Q: What does r²SCAN give for Bi on N's site in Ta2N (P-31m) (the lowest of the inequivalent sites, rich limits set by the pure elements or spontaneous vacancies, ignoring other compounds) (remark: not checked against measurements)?
A: The heat of solution of bulk bismuth at the Ta-rich limit is 9.17 eV and the heat of solution of bulk bismuth at the N-rich limit is 12.25 eV.

Task: estimate the r²SCAN+rVV10 on r²SCAN geometries result for interstitial Mo in amorphous Y$_{2}$O$_{3}$ (net charge 0, mean of per-cell minimum-energy sites) (remark: not checked against measurements; a learned potential made the glass; charge or spin leaves the guest in some cells; the glass settled further in some cells).
Answer: solution energy referenced to bulk Mo 3.34 eV and solution energy with a gas-phase Mo atom as reference -2.64 eV

Q: What does r²SCAN+rVV10 on r²SCAN geometries give for an extra Mn atom in organosilicate glass (SiCOH) with CH$_{2}$ as a quarter of its bridges (net charge 0, mean of per-cell minimum-energy sites) (remark: not checked against measurements; the glass is a bond-switching model)?
A: The solution energy referenced to bulk Mn is 1.94 eV and the solution energy with a gas-phase Mn atom as reference is -1.52 eV.

Q: What does r²SCAN give for the V_Ni–F complex in trigonal Ni$_{2}$Al$_{3}$ (P$\bar{3}$m1) (F coordinated by 2 Al, vacancy formation energy included, F from HF releasing H$_{2}$, removed Ni referenced to elemental Ni) (remark: not checked against measurements)?
A: The solution energy without ZPE correction is 1.29 eV and the ZPE-corrected solution energy is 1.23 eV.

Task: estimate the r²SCAN result for an extra Y atom in H-free amorphous silicon oxycarbide with 9% C (net charge 0, mean of per-cell minimum-energy sites) (remark: not checked against measurements; the glass is a bond-switching model).
Answer: solution energy referenced to bulk Y -0.62 eV and solution energy with a gas-phase Y atom as reference -4.73 eV

Q: What does PBEsol on r²SCAN geometries give for an extra Mo atom in amorphous TiSi2O6 (charge +2, Fermi level at mid-gap, mean over cells' lowest sites) (remark: not checked against measurements; a learned potential made the glass; an electronic state is unsure)?
A: The solution energy referenced to bulk Mo is 1.44 eV and the solution energy with a gas-phase Mo atom as reference is -5.67 eV.

Task: estimate the r²SCAN result for Cd on C's site in V2AlC (P63/mmc) (remark: not checked against measurements).
Answer: solution energy of Cd relative to bulk Cd and diamond 9.00 eV

Task: estimate the r²SCAN result for Ge on C's site in Ta2C (P-3m1) (rich limits set by the pure elements or spontaneous vacancies, ignoring other compounds) (remark: not checked against measurements).
Answer: heat of solution of bulk germanium at the Ta-rich limit 2.94 eV and heat of solution of bulk germanium at the C-rich limit 5.13 eV

Task: estimate the PBEsol on r²SCAN geometries result for the point defect $\mathrm{Sn_{Zr}}$ in hexagonal ZrB$_{2}$ (P6/mmm) (Δμ$_{i}$ ≤ 0 and vacancy E$_{f}$ ≥ 0 as the only bounds on the rich limits, no limits from other compounds) (remark: not checked against measurements; may not be converged with the cell's size).
Answer: heat of solution of bulk tin at the Zr-rich limit 6.50 eV and heat of solution of bulk tin at the B-rich limit 3.26 eV

Q: What does r²SCAN give for the point defect $\mathrm{Cu_{i}}$ in orthorhombic ZrSi$_{2}$ (Cmcm) (remark: not checked against measurements)?
A: The solution energy of Cu relative to bulk Cu is 0.58 eV.

Q: What does r²SCAN give for the point defect $\mathrm{Ge_{Ni}}$ in orthorhombic Ni$_{2}$Si (Pnma) (lowest-energy inequivalent site, rich limits bounded by the elemental phases or spontaneous vacancy formation, competing compounds not considered) (remark: not checked against measurements)?
A: The heat of solution of bulk germanium at the Ni-rich limit is 2.63 eV and the heat of solution of bulk germanium at the Si-rich limit is 1.84 eV.

Q: What does PBEsol on r²SCAN geometries give for the point defect $\mathrm{In_{N}}$ in trigonal Nb$_{2}$N (P$\bar{3}$1m) (lowest-energy inequivalent site, rich limits bounded by the elemental phases or spontaneous vacancy formation, competing compounds not considered) (remark: not checked against measurements)?
A: The heat of solution of bulk indium at the Nb-rich limit is 6.49 eV and the heat of solution of bulk indium at the N-rich limit is 9.71 eV.

Q: What does PBEsol on r²SCAN geometries give for the point defect $\mathrm{Rh_{Al}}$ in cubic PtAl$_{2}$ (Fm$\bar{3}$m) (Δμ$_{i}$ ≤ 0 and vacancy E$_{f}$ ≥ 0 as the only bounds on the rich limits, no limits from other compounds) (remark: not checked against measurements)?
A: The heat of solution of bulk rhodium at the Pt-rich limit is 0.07 eV and the heat of solution of bulk rhodium at the Al-rich limit is 1.37 eV.

Q: What does HSE06 on r²SCAN geometries give for an extra Co atom in H-free amorphous silicon oxycarbide with 9% C (charge -1, Fermi level at the gap centre, ⟨lowest-energy site⟩ averaged over the simulation cells) (remark: not checked against measurements; the glass is a bond-switching model)?
A: The solution energy with a gas-phase Co atom as reference is -0.44 eV.

Q: What does r²SCAN give for the point defect $\mathrm{Ir_{C}}$ in cubic TaC (Fm$\bar{3}$m) (remark: not checked against measurements)?
A: The solution energy of Ir relative to bulk Ir and diamond is 4.93 eV.

Task: estimate the HSE06 on r²SCAN geometries result for an interstitial Ir atom in porous organosilicate glass (SiCOH) with two methyls per three Si atoms (net charge 0, mean of per-cell minimum-energy sites) (remark: not checked against measurements; the glass is a bond-switching model).
Answer: solution energy with a gas-phase Ir atom as reference -2.49 eV

Task: estimate the PBEsol on r²SCAN geometries result for the point defect $\mathrm{Fe_{W}}$ in cubic WN (Pm$\bar{3}$m) (remark: not checked against measurements).
Answer: solution energy of Fe relative to bulk Fe and bulk W 1.76 eV

Task: estimate the optB86b-vdW on r²SCAN geometries result for the point defect $\mathrm{Cr_{Al}}$ in cubic RhAl (Pm$\bar{3}$m) (remark: not checked against measurements).
Answer: solution energy of Cr relative to bulk Cr and bulk Al 2.09 eV

Task: estimate the optB86b-vdW on r²SCAN geometries result for the point defect $\mathrm{Os_{i}}$ in hexagonal NbN (P$\bar{6}$m2) (remark: not checked against measurements).
Answer: solution energy of Os relative to bulk Os 11.75 eV

Q: What does RPBE on r²SCAN geometries give for the point defect $\mathrm{Y_{Si}}$ in orthorhombic TiSi (Pnma) (remark: not checked against measurements)?
A: The solution energy of Y relative to bulk Y and bulk Si is 4.50 eV.

Task: estimate the PBEsol on rescaled r²SCAN geometries result for the point defect $\mathrm{F_{i}}$ in tetragonal RuO$_{2}$ (P4$_{2}$/mnm) (lowest-energy site, F referenced to HF with H$_{2}$ as by-product) (remark: not checked against measurements; run without spin, though r2SCAN would give the crystal moments).
Answer: solution energy without ZPE correction 4.53 eV and energy of dissolution (r2SCAN ZPVE included) 4.49 eV

Task: estimate the PBEsol on rescaled r²SCAN geometries result for carbon trapped by the vanadium vacancy in hexagonal VSi$_{2}$ (P6$_{2}$22) (C surrounded by 4 Si and 1 V, including the cost of creating the vacancy, relative to C in diamond and pure elemental V) (remark: not checked against measurements).
Answer: solution energy without ZPE correction 5.20 eV

Q: What does r²SCAN on r²SCAN+rVV10 geometries give for one He atom in In$_{2}$O$_{3}$ glass (deepest energy well in a single cell, centered 2.6 Å from the closest atom of the undisturbed matrix, with a closest contact of 2.62 Å between He and O) (remark: not checked against measurements; a learned potential made the glass)?
A: The E(host + dissolved gas) − E(host) − E(free gas) is 0.13 eV.

Q: What does PBEsol on r²SCAN geometries give for the point defect $\mathrm{Sb_{Zr}}$ in hexagonal Zr (P6$_{3}$/mmc) (remark: not checked against measurements)?
A: The solution energy of Sb relative to bulk Sb is -1.60 eV.

Task: estimate the optB86b-vdW on r²SCAN geometries result for the point defect $\mathrm{La_{Al}}$ in cubic Al (Fm$\bar{3}$m) (remark: not checked against measurements).
Answer: solution energy of La relative to bulk La 0.58 eV

Q: What does r²SCAN give for Os on Ti's site in Ti2CN (I41/amd) (an ordered alloy) (remark: not checked against measurements)?
A: The solution energy of Os relative to bulk Os and bulk Ti is 4.69 eV.

Task: estimate the r²SCAN result for the point defect $\mathrm{Sc_{Co}}$ in cubic CoSi$_{2}$ (Fm$\bar{3}$m) (Δμ$_{i}$ ≤ 0 and vacancy E$_{f}$ ≥ 0 as the only bounds on the rich limits, no limits from other compounds) (remark: not checked against measurements).
Answer: heat of solution of bulk scandium at the Co-rich limit 2.97 eV and heat of solution of bulk scandium at the Si-rich limit 1.74 eV

Task: estimate the r²SCAN+rVV10 on r²SCAN geometries result for interstitial Y in amorphous Si$_{2}$N$_{2}$O (charge +1, Fermi level at the gap centre, ⟨lowest-energy site⟩ averaged over the simulation cells) (remark: not checked against measurements; a learned potential made the glass; the guest binds to a flaw of the glass in some cells; the glass settled further in some cells).
Answer: solution energy referenced to bulk Y -2.94 eV and solution energy with a gas-phase Y atom as reference -7.27 eV

Q: What does PBEsol on rescaled r²SCAN geometries give for the point defect $\mathrm{N_{i}}$ in hexagonal MoP (P$\bar{6}$m2) (energetically preferred site, N surrounded by 1 P and 3 Mo, off-site P host atoms, with respect to the isolated N$_{2}$ molecule) (remark: not checked against measurements)?
A: The solution energy without ZPE correction is 2.50 eV and the energy of dissolution (r2SCAN ZPVE included) is 2.55 eV.

Task: estimate the HSE06 on r²SCAN geometries result for interstitial Rh in amorphous LaAlO$_{3}$ (charge +1, Fermi level at the gap centre, ⟨lowest-energy site⟩ averaged over the simulation cells) (remark: not checked against measurements; a learned potential made the glass).
Answer: solution energy with a gas-phase Rh atom as reference -3.07 eV

Task: estimate the PBEsol on r²SCAN geometries result for the point defect $\mathrm{Sb_{i}}$ in hexagonal TaB$_{2}$ (P6/mmm) (remark: not checked against measurements).
Answer: solution energy of Sb relative to bulk Sb 14.38 eV

Q: What does r²SCAN give for the point defect $\mathrm{Zn_{Ru}}$ in cubic RuSi (Pm$\bar{3}$m) (Δμ$_{i}$ ≤ 0 and vacancy E$_{f}$ ≥ 0 as the only bounds on the rich limits, no limits from other compounds) (remark: not checked against measurements)?
A: The heat of solution of bulk zinc at the Ru-rich limit is 2.42 eV and the heat of solution of bulk zinc at the Si-rich limit is 2.15 eV.